Simulation summary

formula & space group & system & method & remark & result \\
\hline
Ni$_{3}$In$_{2}$Te$_{2}$ (nickel indium telluride) & C2/m, monoclinic & (100) in-plane biaxial strain of +1.5% & DFT-r2SCAN & - & DOS within ~0.2 eV of E$_{F}$ 0.482 states/eV per atom; ΔE vs. the undeformed cell 3.057 meV per atom; mean in-plane normal stress in the tension-positive convention 1.708 GPa \\
TaB$_{2}$ (tantalum diboride) & R-3m, rhombohedral & - & DFT-r2SCAN & - & DOS within ~0.2 eV of E$_{F}$ 0.102 states/eV per atom \\
Ti-Ni-Ag-Al compound TiNiAgAl & F-43m, cubic & - & DFT-PBEsol & - & DOS within ~0.2 eV of E$_{F}$ 0.543 states/eV per atom; average electron speed at the Fermi level 2.196 10⁵ m/s \\
Nb5Mo & Cmmm & - & DFT-PBEsol & - & DOS within ~0.2 eV of E$_{F}$ 1.235 states/eV per atom \\
HfTaSnSe$_{6}$ (hafnium tantalum tin selenide) & Cm, monoclinic & 4.5 GPa & r2SCAN+D3(BJ) & - & DOS within ~0.2 eV of E$_{F}$ 0.216 states/eV per atom \\
Sn3Si2C3 & Fmm2 & on the lattice of Ge3Si2C3 & DFT-PBEsol & - & DOS within ~0.2 eV of E$_{F}$ 0.107 states/eV per atom \\
Pt$_{8}$Ge (platinum germanide) & I4/mmm, tetragonal & using the Ru$_{8}$Ge cell parameters & DFT-r2SCAN & - & DOS within ~0.2 eV of E$_{F}$ 0.831 states/eV per atom \\
V2Rh3Pt & Cmmm & - & MS-B86bl & - & DOS within ~0.2 eV of E$_{F}$ 0.919 states/eV per atom \\
Au2Cu3 & R-3m & - & SOGGA11 & - & DOS within ~0.2 eV of E$_{F}$ 0.307 states/eV per atom \\
Fe-Pb compound FePb & P6/mmm, hexagonal & parallel (FM) spin order & DFT-r2SCAN & - & DOS within ~0.2 eV of E$_{F}$ 0.539 states/eV per atom; spin polarization near the Fermi level -28.04 %; maximum local spin moment 2.845 μB \\
Ni-Pd-In-Sn compound Ni$_{3}$Pd$_{3}$InSn & Pm, monoclinic & +2% (010) biaxial strain, out-of-plane dimension fixed & DFT-PBEsol & - & DOS within ~0.2 eV of E$_{F}$ 0.796 states/eV per atom; ΔE vs. the undeformed cell 12.71 meV per atom; mean in-plane normal stress in the tension-positive convention 6.920 GPa \\
CuGeO$_{3}$ (copper metagermanate) & R3c, rhombohedral & - & TM & - & DOS within ~0.2 eV of E$_{F}$ 0.422 states/eV per atom; spin polarization near the Fermi level -99.99 %; maximum local spin moment 0.636 μB \\
Sc-Sn compound Sc$_{3}$Sn & Pm-3m, cubic & using the Ti$_{3}$Sn cell parameters & DFT (LDA) & - & DOS within ~0.2 eV of E$_{F}$ 1.303 states/eV per atom; average electron speed at the Fermi level 2.301 10⁵ m/s; Hill shear modulus 65.32 GPa; Young's modulus E in the Hill approximation 173.0 GPa; elastic modulus C$_{11}$ 213.4 GPa; elastic modulus C$_{12}$ 139.3 GPa \\
Ti-Ir-Al compound Ti$_{2}$IrAl$_{5}$ & C2/m, monoclinic & - & DFT-HSE06 & - & DOS within ~0.2 eV of E$_{F}$ 0.341 states/eV per atom; Hill shear modulus 74.37 GPa; Young's modulus E in the Hill approximation 189.7 GPa; Poisson's ratio (Voigt–Reuss–Hill average) 0.275; speed of sound (longitudinal, polycrystalline) 6.460 km/s; polycrystalline transverse sound velocity 3.598 km/s \\
Ti2Co3NiSiGe3 & P1 & - & OFR2 & - & DOS within ~0.2 eV of E$_{F}$ 0.750 states/eV per atom \\
La-Pd compound La$_{3}$Pd$_{2}$ & I4/mmm, tetragonal & - & DFT-HSE06 & doubtful: it relaxed to a cell whose proportions differ from the given one's by over 8% & DOS within ~0.2 eV of E$_{F}$ 1.018 states/eV per atom \\
Nb$_{3}$GaN (niobium gallium nitride) & Cmcm, orthorhombic & +1.6% (001) biaxial strain, out-of-plane dimension fixed & DFT-HSE06 & - & DOS within ~0.2 eV of E$_{F}$ 0.398 states/eV per atom; ΔE vs. the undeformed cell 11.23 meV per atom; mean in-plane normal stress in the tension-positive convention 7.484 GPa \\
VTaNbN3 & P3m1 & - & revTPSS & - & DOS within ~0.2 eV of E$_{F}$ 0.595 states/eV per atom \\
Ir-Co-Ni compound Ir$_{2}$Co$_{5}$Ni$_{3}$ & P3m1, trigonal & - & DFT-r2SCAN & - & DOS within ~0.2 eV of E$_{F}$ 0.898 states/eV per atom; spin polarization near the Fermi level -57.05 %; maximum local spin moment 2.040 μB \\
Ru-Co-Ag-Al compound RuCoAg$_{2}$Al$_{6}$ & P3m1, trigonal & (10-10) in-plane biaxial strain of -1.2% & r2SCAN+rVV10+SOC & - & DOS within ~0.2 eV of E$_{F}$ 0.336 states/eV per atom; ΔE vs. the undeformed cell 3.755 meV per atom; mean in-plane normal stress in the tension-positive convention -3.192 GPa \\
GdSc$_{2}$ZnN (gadolinium scandium zinc nitride) & P4/mmm, tetragonal & 10 GPa & PBEsol+SOC & - & DOS within ~0.2 eV of E$_{F}$ 0.732 states/eV per atom; maximum local spin moment 6.815 μB; maximum absolute local orbital moment 0.012 μB \\
NbS (niobium(II) sulfide) & P-6m2, hexagonal & (0001) in-plane biaxial strain of +2.25% & WC & - & DOS within ~0.2 eV of E$_{F}$ 0.671 states/eV per atom; average electron speed at the Fermi level 5.250 10⁵ m/s \\
Ca2ScPd4Ge3 & P-4m2 & - & DFT-HSE06 & - & DOS within ~0.2 eV of E$_{F}$ 0.342 states/eV per atom \\
Hf2ZrO & Cc & - & HISS & - & DOS within ~0.2 eV of E$_{F}$ 0.202 states/eV per atom \\